Bi3Sr5F (I4/mcm, No. 140) | r2SCAN+rVV10 | electrons per atom (filled shells, Bi 6s): 1.8 | band centre from the valence band top (filled shells, Bi 6s): -10.18 eV | electrons per atom (filled shells, Bi 6p): 4.9 | band centre from the valence band top (filled shells, Bi 6p): -1.66 eV | electrons per atom (filled shells, F 2p): 5.8 | band centre from the valence band top (filled shells, F 2p): -7.52 eV
PuU3Rb4Se8 (R-3m, No. 166) | r2SCAN+rVV10 | theoretical band gap with spin-orbit coupling: 0.00 eV